First-principles data

Crystal & Space group & Case & Functional & Remark & Energy relative to the I-4 order [meV/atom] \\
\hline
BeAg2SiS4 & C2 & C2 order & HSE & - & 100.4 \\
orthorhombic Li2TlGaSe4 & #39 & - & PBEsol+D3 & doubtful: it includes the strain energy of another functional's geometry & 30.58 \\
orthorhombic CuAgAl2Te4 & #40 & - & vdW-DF3-opt1 & doubtful: it includes the strain energy of another functional's geometry & 59.11 \\
orthorhombic copper cadmium tin selenide & #42 & - & DFT-LDA & doubtful: it includes the strain energy of another functional's geometry & -1.865 \\
orthorhombic LiAgIn2Se4 & #39 & - & sX-LDA & doubtful: it includes the strain energy of another functional's geometry & 44.95 \\
triclinic CuAgGa2Se4 & #1 & - & GGA-PBEsol & - & 49.67 \\
orthorhombic Ag2InAsS4 & #42 & - & M06-SX & doubtful: it includes the strain energy of another functional's geometry & -37.51 \\
orthorhombic BeZnSi2P4 & #39 & - & sX-LDA & doubtful: it includes the strain energy of another functional's geometry & 43.03 \\